Computed values

Calculations on GaAl3PAs3 (Cm, #8) ((010) biaxial strain, ε = -1%) with PET-OMAD-S (machine-learned potential) yield an E_strain of 1.995 meV per atom and an average of the two in-plane principal stresses (tension taken as positive) of -1.435 GPa.
Calculations on La3TeS2 (P-3m1) with r2SCAN yield a basal-plane resistivity due to electron-phonon scattering at 300 K of 44.87 μΩ cm, an e-ph resistivity at 300 K (I ∥ c) of 44.65 μΩ cm, an electron-phonon coupling constant λ of 0.468 and a 300 K electron mean free path of 4.701 nm.